## CH₂NH* → CH₂N* + H* on Cu(111)
harmonic transition-state theory on r2SCAN+rVV10//rev-vdW-DF2 results
remark: the same calculation in rev-vdW-DF2 missed its lab check on barriers
decadic logarithm of the forward rate coefficient in s⁻¹ at 200 °C: 1.0
decadic logarithm of the forward rate coefficient in s⁻¹ at 300 °C: 3.1
decadic logarithm of the forward rate coefficient in s⁻¹ at 400 °C: 4.5
log10 of the reverse reaction rate per site in s⁻¹ at unit coverages and 300 °C: 2.3
log10 of the reaction probability per gas-surface collision at 300 °C: -5.4

## the first intermediate in the aqueous cleavage of the Si-O bond of Si(OSiH3)2F-OSiH3 (a cluster model of SiO2) by water (helped by H2SO4), 3 further explicit waters, etchant at 1 mol/L, its parts already together, associative path; at this point: adduct
B3LYP-D4/C-PCM results
Si–O distance to the leaving group: 1.642 Å

## gaseous PtOBr2, name: dibromooxoplatinum
binary-encounter-Bethe (BEB) theory on Hartree-Fock orbitals with an ωB97M-V threshold results
remark: not checked against measurements; its ionization threshold is unsure; Hartree-Fock's electronic state may differ from DFT's; a ground state's spin is unsure
peak electron-impact total ionization cross section (TICS): 13.1 Å²
E(σ_max) for electron-impact ionization: 72 eV

## InGaZnO₄ in the amorphous state, O atom (neighbours Zn at 2.06 Å (which has 4 O), In at 2.11 Å (5 O), In at 2.15 Å (5 O), In at 2.24 Å (6 O); 2.32 Å from the defect) at an O vacancy (charge +2; the missing O was bonded to 2 In, 1 Ga and 1 Zn; nearest metals In at 2.3 Å, In at 2.3 Å, Zn at 2.5 Å, Ga at 2.9 Å and Ga at 3.2 Å), 1 eV broadening, energy scale calibrated to ZnO's measured peak
r2SCAN with half a core hole results
remark: not checked against measurements; a learned potential made the glass
X-ray absorption cross-section σ at O K-edge peak 1 of 3: 1.24 Mb
oxygen K-edge photoabsorption cross section at peak 2 of 3: 0.83 Mb
O K-edge NEXAFS cross section at the 3rd of 3 maxima: 0.84 Mb

## the gas-phase reaction ZnMe2 + H2O → ZnMe(OH) + CH4
transition-state theory on CCSD(T)//PBE0-D3(BJ) results
remark: not checked against measurements; the barrier from the reactants' complex may be much higher
log10(k′/s⁻¹), with k′ the pseudo-first-order rate constant at 100 Pa co-reactant and 200 °C: -5.0
log10(k′/s⁻¹), with k′ the pseudo-first-order rate constant at 100 Pa co-reactant and 300 °C: -3.5
log10(k′/s⁻¹), with k′ the pseudo-first-order rate constant at 100 Pa co-reactant and 400 °C: -2.3

## gas-phase dissociative electron attachment e⁻ + MoO2Cl2(NHMe2) → MoO2Cl(NHMe2)⁻ + Cl
B2GP-PLYP-D3(BJ)//ωB97X-D3(BJ) results
remark: not checked against measurements
thermochemical reaction threshold ΔE(0 K): 2.52 eV

## hydrogen-passivated germanium (110) surface, reaction SiHCl3(g) + H* → SiHCl2* + HCl(g) (exchange with a surface group; the two bonds swap partners) at a surface Ge atom, 1.36 nm² cell
ωB97M-V//r2SCAN+rVV10 with a CCSD(T) cluster correction results
remark: not checked against measurements
energy of adsorption before reaction, with negative values for bound states: -0.31 eV
E_rxn (separated products vs. separated reactants): 0.57 eV
E_rxn with the gaseous product still adsorbed, relative to the separated reactants: 0.35 eV
energy needed to release the adsorbed product into the gas phase: 0.22 eV

## a-HfO₂ slab with 6.7 surface OH per nm², reaction O-H* + Hf(MeCp)2Me2 → O-Hf(MeCp)Me2* + MeCpH (Hf(MeCp)2Me2 = dimethylbis(methylcyclopentadienyl)hafnium) at a full inhibitor layer of bis(dimethylamino)dimethylsilane (bound by SiMe2(NMe2)2 + H* → SiC4H12N* + C2H7N; 1.7 per nm²), less one molecule per cell,, 1.19 nm² cell
r2SCAN+rVV10 results
remark: not checked against measurements; an unconfirmed saddle; one patch of a glass that a learned potential made
energy of the transition state with respect to the separated reactants: 1.14 eV
ΔE‡ (from the adsorbed state): 2.45 eV
ΔE‡ shift of the TS level by the inhibitor (inhibited − uninhibited, best site on each): 1.19 eV

## isolated slab with 8 metal-atom layers built from bulk P42/nmc Hf₀.₅Zr₀.₅O₂ in the (101) orientation, indexed on a 3.6 × 3.6 × 5.2 Å cell, Hf and Zr in alternate planes, bare
r2SCAN on r2SCAN+rVV10 geometries results
remark: not checked against measurements
γ_surf (mean of both faces): 1.28 J/m²
energy measured from that of the bulk P21/c monoclinic structure: 338.8 meV per cation
bulk energy difference ΔE, parent phase minus monoclinic (P21/c) phase: 114.1 meV per cation
magnitude of the vacuum-level step across the film: 0.02 eV

## gaseous MnBr(CO)3, name: bromotricarbonylmanganese
ωB97M-V//ωB97X-D3(BJ) results
remark: not checked against measurements; far from the other functionals
adiabatic IP: 6.75 eV

## AuGeLa [P6₃mc], r2SCAN structure
r2SCAN + Boltzmann transport with a constant mean free path results
remark: this method missed its lab check; the mean Hall coefficient's sign depends on the scattering that is assumed; the bands' parts of the mean Hall coefficient nearly cancel, so unequal scattering could change even its sign; so anisotropic that a polycrystal's value can lie far from the mean
low-field ordinary Hall constant at 295 K for a field applied along the a direction (positive if hole-like): -14.8 ×10⁻¹⁰ m³/C
low-field ordinary Hall coefficient R_H at 295 K for B ∥ c: -2.28 ×10⁻¹⁰ m³/C
directional mean of the ordinary Hall coefficient for ω_cτ ≪ 1 at 295 K (R_H < 0 for electrons): -10.6 ×10⁻¹⁰ m³/C

## surface reaction SiH₂CH₃(ad) → CH₃(ad) + SiH₂(ad) on Si-terminated MoSi₂(10-11) (hexagonal phase)
RPBE//rev-vdW-DF2 results
remark: not checked against measurements
ΔE_r (each adsorbed species calculated separately): -0.12 eV

## NH₂* → NH* + H* on Mo(111)
harmonic transition-state theory on RPBE//rev-vdW-DF2 results
decadic logarithm of the forward rate coefficient in s⁻¹ at 200 °C: 2.8
decadic logarithm of the forward rate coefficient in s⁻¹ at 300 °C: 4.5
decadic logarithm of the forward rate coefficient in s⁻¹ at 400 °C: 5.8
log10 of the reverse reaction rate per site in s⁻¹ at unit coverages and 300 °C: 3.2

## SiF2CH3 adsorbed on Si-terminated C49-TiSi2(021) (axes a < c < b)
rev-vdW-DF2 results
net adsorbate charge (Bader partitioning of the electron density): -0.10 e
work function change upon adsorption at one adsorbate per 1.36 nm²: -0.18 eV
highest harmonic wavenumber of the adsorbate: 3028 1/cm

## thermal ALD of CoSi2 on Si-terminated CoSi2(111) from Co(acac)3, then SiH3N(CH3)2, doses: 10 Pa for 2 s then 100 Pa for 10 s, with 5 s purges, acac: acetylacetonate
a mean-field microkinetic model on optB88-vdW//rev-vdW-DF2 (worse than guessing on published processes) results
remark: this model missed its lab check; growth from the precursor alone may be false; the model has no sink for the precursor's carbon, so any that stays limits growth; no growth of CoSi2, with solid SiO2 favoured; that may be false, as this functional puts deposition too far uphill
net growth per cycle (GPC) of Co at 100 °C: 0.00 atoms/nm²
net growth per cycle (GPC) of Si at 100 °C: 0.00 atoms/nm²

## gas-phase dissociation BMe2(AsH3)⁺ → BMe(AsH3) + CH3⁺
ωB97M-V//ωB97X-D3(BJ) results
remark: not checked against measurements; a ground state's spin is unsure
D(0 K): 8.01 eV

## a-Al₂O₃ slab with 7.2 surface OH per nm², reaction HfCpCl3 → Hf(C5H5)Cl2* + Cl* (with one of the surface's OH pulled off it and onto the Hf in the product's settled form; HfCpCl3 = trichloro(cyclopentadienyl)hafnium), 1.11 nm² cell, gas at 10 Pa
transition-state theory on ωB97M-V//r2SCAN+rVV10 results
remark: r2SCAN+rVV10 missed its lab check on sticking probabilities; includes a surface proton's move; one patch of a glass that a learned potential made; other bonds change too; the saddle may be that of another motion; the slab has a lower form
decadic logarithm of the rate coefficient in s⁻¹ for reaction out of the adsorbed state at 250 °C: 2.8

## SrTiO₃ (perovskite, 8 f.u. cell, 3 La in place of Sr, 3 Al in place of Ti), one quasi-random cell, stress-free, space group P1, pseudocubic axes a ≤ b ≤ c
GGA-PBEsol results
remark: the same calculation in r2SCAN+rVV10 missed its lab check; omits the quantum motion that keeps real SrTiO3 non-polar
ω_soft (E ∥ a): 96 1/cm
soft-mode wavenumber along b: 38 1/cm
frequency of the soft mode polarized along c: 160 1/cm
fraction of the a-axis ionic permittivity due to the soft mode: 0.11
proportion of the ionic dielectric response along b arising from the soft phonon: 0.19
fraction of the c-axis ionic permittivity due to the soft mode: 0.32

## amorphous phase of In-Ga-Zn-O with 1:1:2 cation stoichiometry, O atom (bonded to 1 In, 1 Ga and 1 Zn; 1.85 Å from the defect) at interstitial H (charge -1; as a hydroxyl; nearest metals Ga at 2.4 Å, In at 2.7 Å, In at 2.8 Å, Zn at 3.0 Å and In at 3.0 Å)
r²SCAN results
remark: such values missed their lab check; a learned potential made the glass; it may ionize in a larger cell; metals trap two of the electrons, and in HSE06 such forms are almost never as stable as charge +1; includes a lasting rearrangement of the glass
NQCC C_Q for ¹⁷O: 3.71 MHz
quadrupolar asymmetry parameter η_Q: 0.67

## monoclinic P21/c phase of ZrO₂ with 12.5% substitutional Nb on the cation sublattice, compensated by vacancies on 3.12% of the same sublattice, stress-free, one quasi-random Zr27Nb4O64 cell
r²SCAN results
ε_r^S (static, mean): 21.4
minimum principal static dielectric constant (clamped, constant strain): 17.5
intermediate principal clamped static permittivity ε^S: 22.3
highest principal static relative permittivity at constant strain: 24.5

## HCl adsorbed on Al/Ni-terminated NiAl(110) precovered with 8.5 O per nm², 0.94 nm² cell
rev-vdW-DF2 results
adsorbate Cl–H bond length: 1.30 Å

## dissociative electron attachment to gas-phase AlCl(OH₂) producing AlCl⁻ and H₂O
B2GP-PLYP-D3(BJ)//ωB97X-D3(BJ) results
remark: not checked against measurements
thermochemical reaction threshold ΔE(0 K): 0.19 eV

## diamond (carbon), nitrogen in an interstitial position, neutral, 1 unpaired electron, 1e20 defects/cm³, 300 K, relaxation-time approximation
r2SCAN + T-matrix and Boltzmann transport results
remark: this method missed its lab check; leaves out scattering by the defect's spin or reorientation
frequency below which phonons contribute 50% of κ_L: 6.3 THz
MFP below which phonons contribute 50% of the lattice thermal conductivity: 1400 nm

## surface reaction SiH₃OC(CH₃)(CHC(CH₃)(O))_ads → acac_ads + SiH₃_ads on Rh(211), acac: acetylacetonate
optB88-vdW//rev-vdW-DF2 results
remark: not checked against measurements; a lower, chelated state may have been missed; a bond is so stretched that an adsorbate may be little more than its pieces
ΔE_r (each adsorbed species calculated separately): -1.44 eV